We ran G0W0@r2SCAN (with r2SCAN's spin-orbit coupling added) on Ba₂AsBr (space group R3̄m) and found that its theoretical G0W0+SOC direct band gap is 2.25 eV and its theoretical difference between the direct and fundamental band gaps (G0W0+SOC) is 0.00 eV.

We ran G0W0@r2SCAN (with r2SCAN's spin-orbit coupling added) on CsRbBr₅Cl (space group R3m) and found that its theoretical G0W0+SOC direct band gap is 4.61 eV and its theoretical difference between the direct and fundamental band gaps (G0W0+SOC) is 0.24 eV.

We ran G0W0@r2SCAN (with r2SCAN's spin-orbit coupling added) on KIBr2Cl2 (space group Fmmm) and found that its theoretical G0W0+SOC direct band gap is 3.16 eV and its theoretical difference between the direct and fundamental band gaps (G0W0+SOC) is 0.05 eV.

When adamite (Zn₂(AsO₄)(OH)) is calculated with G0W0@r2SCAN (with r2SCAN's spin-orbit coupling added), the theoretical G0W0+SOC direct band gap is 5.30 eV and the theoretical difference between the direct and fundamental band gaps (G0W0+SOC) is 0.17 eV.